Calculated properties

r2SCAN+rVV10 gives a 5-layer stack of MoS2 in AbA CaC AbA BcB CbC stacking (sites lettered from the bottom, anions in capitals) a spacing between the facing atomic planes of layers 1 and 2 (from the bottom) of 3.102 Å, a spacing between the facing atomic planes of layers 2 and 3 (from the bottom) of 3.092 Å, a spacing between the facing atomic planes of layers 3 and 4 (from the bottom) of 3.091 Å and a spacing between the facing atomic planes of layers 4 and 5 (from the bottom) of 3.119 Å.

r2SCAN+rVV10 predicts that a 5-layer stack of BN in Ab Bc Ca Bc Ab stacking (stacking written from the bottom layer up, anion sites capitalized) has a spacing between the facing atomic planes of layers 1 and 2 (from the bottom) of 3.277 Å, a spacing between the facing atomic planes of layers 2 and 3 (from the bottom) of 3.264 Å, a spacing between the facing atomic planes of layers 3 and 4 (from the bottom) of 3.264 Å and a spacing between the facing atomic planes of layers 4 and 5 (from the bottom) of 3.277 Å.

optB86b-vdW gives few-layer WS2 (N = 4) with AbA BaB AbA BaB stacking order (stacking written from the bottom layer up, anion sites capitalized) (remark: not checked against measurements) a spacing between the facing atomic planes of layers 1 and 2 (from the bottom) of 3.073 Å, a spacing between the facing atomic planes of layers 2 and 3 (from the bottom) of 3.072 Å and a spacing between the facing atomic planes of layers 3 and 4 (from the bottom) of 3.073 Å.